Within MS2, a sheet of PbSnO2 is found to have a conduction band minimum below the vacuum level of 2.2 eV.